- polar orthorhombic (Pca21) Hf$_{0.5}$Zr$_{0.5}$O$_2$ with Al on 6.25% of the cation sites and F on 3.12% of the anion sites, stress-free, one quasi-random Hf15Zr15Al2O62F2 cell: r²SCAN+rVV10 density 7.980 g/cm3, effective frequency of the polar phonons 306 cm-1